First-principles data

the reaction HCOOH* → HCOO* + H* on Ru(0001) precovered with 5.9 CO per nm², 1.02 nm² cell by r2SCAN+rVV10//rev-vdW-DF2 (remark: the same calculation in rev-vdW-DF2 missed its lab check on clean surfaces' barriers) → barrier height from the adsorbed reactant to the transition state 0.45 eV, reverse reaction barrier with respect to separately adsorbed products 1.47 eV, coverage-induced shift of the transition-state energy from its clean-surface value, both relative to the gas phase -0.05 eV
MoO₂Br₂* dissociation to MoO₂Br* + Br* on B/Mo(321) with 16.2 B atoms/nm², simulation cell of 1.11 nm² in the surface plane by RPBE//rev-vdW-DF2 (remark: it may split as it lands; the search may have missed a lower arrangement of the layer) → barrier height from the adsorbed reactant to the transition state 0.75 eV
BHCl₂* dissociation to BCl₂* + H* at the (100) surface of rhodium by rev-vdW-DF2 (remark: this method missed its lab check; the saddle is mainly another motion than the bond's breaking; further bonds break past the saddle) → barrier height from the adsorbed reactant to the transition state 0.00 eV, ETS relative to the gas-phase reactant -1.95 eV
reaction Cu(P(CH3)3)(acac)* → Cu(acac)* + P(CH3)3* on Al-terminated θ-CuAl2(001) precovered with 5.5 CH3 per nm², 1.83 nm² cell, acac: acetylacetonate by RPBE//rev-vdW-DF2 (remark: the surface itself rearranges; the layer rearranges into a higher form than its reference, and a lower one may exist; it may split as it lands; the saddle has no imaginary mode on a rigid slab; further bonds break past the saddle; the reactant is unbound in this method, so this means little) → barrier height from the adsorbed reactant to the transition state 2.05 eV
reaction Ir(EtCp)(CO)2* → Ir(CO)2* + (EtCp)* on Ir(111) precovered with 5.6 CO per nm², simulation cell of 1.61 nm² in the surface plane by r2SCAN+rVV10//rev-vdW-DF2 (remark: the same calculation in rev-vdW-DF2 missed its lab check on clean surfaces' barriers) → barrier height from the adsorbed reactant to the transition state 0.22 eV
CH₃C* → CH₃* + C* on Co/Si-terminated CoSi₂(110) by rev-vdW-DF2 (remark: this method missed its lab check) → barrier height from the adsorbed reactant to the transition state 2.01 eV
splitting of CH₃N(C)CH(O)CHN(C)CH₃* into co-products CH₃N(C)CHCHO* and CH₃NC* on the (0001) face of cobalt by RPBE//rev-vdW-DF2 → barrier height from the adsorbed reactant to the transition state 0.16 eV
SiH₃Cl(ads) → SiH₂Cl(ads) + H(ads) on MoSi₂(112) (tetragonal, Si termination, Mo precoverage 19.4 nm⁻²), simulation cell of 1.24 nm² in the surface plane by rev-vdW-DF2 (remark: this method missed its lab check on clean surfaces' barriers; an adsorbed state may be short-lived; it may split as it lands; the path may rise further; only an estimate, as no saddle converged) → barrier height from the adsorbed reactant to the transition state 0.24 eV